Calculated properties

CsLiMn2Sb2 (I4mm) by r²SCAN+rVV10 -> lead of parallel spins over the best other order -321 meV per magnetic atom
H3IO2 (P1) by r²SCAN+D4 -> density 2.98 g/cm³, energy above competing phases 60 meV/atom
trigonal Fe5Na2O9 (P-3m1, trigonal) by r²SCAN -> net moment 0.00 μB/atom
rhombohedral KAsF6 (R-3) by PBE0 -> energy of formation -2.55 eV/atom
tetragonal ClGdH2O2 (P4mm, tetragonal) by r²SCAN+rVV10 -> energy of formation -2.09 eV/atom
monoclinic FeMnO5V (C2/c, monoclinic) by a study of an altermagnet's splitting in HSE06 (with r²SCAN+U's k-mesh correction) (remark: from a coarse k-mesh) -> mean altermagnetic splitting in HSE06 0.125 eV
ilmenite FeO3Ti by r²SCAN+rVV10 -> largest atomic moment 3.50 μB, magnetisation 0.92 T, lead of parallel spins over the best other order 25 meV per magnetic atom; vs observed: ordered moment 4 μB (ilmenite, for Fe)
trigonal AsCaCd2P (P3m1, trigonal) by HSEsol -> volume 22.6 Å³/atom